First-principles data

rhombohedral TiHfC in R3m, phosphorus incorporated on the carbon sublattice, under +0.5% of biaxial strain in the (0001) plane, 25% P; DFT (PBE); density of states within about 0.4 eV of the Fermi level: 0.663 states/eV per atom
rhombohedral PtTe in R-3m, neutral tellurium-on-platinum antisite defect, 28-atom cell; DFT (PBE); density of states within about 0.4 eV of the Fermi level: 0.490 states/eV per atom
rhombohedral Mo2WZr3N6 in R3, hafnium incorporated on the zirconium sublattice (site 2 of 3), 16.7% Hf; DFT (PBEsol); density of states within about 0.4 eV of the Fermi level: 0.260 states/eV per atom
orthorhombic Si3GeSn2 in Imm2, neutral tin vacancy defect (next to 2 Si and 2 Sn), 30-atom cell; DFT (PBEsol); density of states within about 0.4 eV of the Fermi level: 0.154 states/eV per atom